## magnesium impurity at the (10-12)[1-210] symmetric tilt boundary in hexagonal close-packed ruthenium, most stable site, one solute atom per 0.69 nm²
DFT (r2SCAN) results
shortest Mg-Ru distance from the solute: 2.63 Å
Bader charge of the Mg solute: 1.60 e
Voronoi volume of the Mg solute: 15.6 Å³

## gaseous Mo(SiMe3)F5⁺, doublet, rearranged, cation of: pentafluoro(trimethylsilyl)molybdenum
ωB97X-D3(BJ) results
Hirshfeld charge on the Mo atom: 1.18 e
least positive Hirshfeld charge on one F atom: -0.15 e
most positive Hirshfeld charge on one F atom: -0.12 e
Hirshfeld spin population on the Mo atom: 0.79
lowest Hirshfeld spin population on one F atom: 0.01
highest Hirshfeld spin population on one F atom: 0.09

## gaseous BHEt2
PBE0-D3(BJ) results
dipole moment: 0.53 D
HOMO energy: -8.21 eV
calculated HOMO-LUMO gap: 7.55 eV
zero-point energy: 372.7 kJ/mol
standard entropy at 298 K: 349 J/(mol K)
harmonic wavenumber of the strongest infrared band: 2547 cm-1

## an O vacancy in amorphous InGaZnO4 of low density (4.75 g/cm³), mean over sites
HSE06 (relaxed in HSE06) results
remark: a learned potential made the glass; not checked against measurements; the RPA puts such levels lower in energy
transition level below conduction band (+2/0): 0.48 eV
transition level below conduction band (+2/0, after any downhill hop at each charge): 0.34 eV
transition level below conduction band (+2/0, with both charges kept at one site): 0.55 eV